Calculated properties

Calculations on In7P3Sb4 [Imm2] (under uniaxial strain of +0.5% in the [100] direction) with PBE yield a computed bandgap of 0.00 eV. Calculations on ordered W0.5Mo0.5 [R-3m] with LDA yield a density of 14.93 g/cc, a mean NN distance of 2.676 angstrom, a lattice parameter along the a axis of 2.951 angstrom, a unit-cell parameter c of 12.38 angstrom and a shortest W–X distance (X any atom) of 2.676 angstrom.